According to hybrid DFT (HSE06), cubic ordered SnTe0.75Se0.25 (space group Pm-3m, no. 221) (remark: doubtful: it includes the strain energy of another functional's geometry) has an energy of mixing from SnTe and SnSe in the Fm-3m structure of 16.15 meV/atom.
According to DFT (PBEsol), tetragonal ordered SnTe0.5Se0.5 (space group P4/mmm, no. 123) (remark: doubtful: the cell and its end members may not have kept one structure) has an energy of mixing from SnTe and SnSe in the Fm-3m structure of 32.23 meV/atom.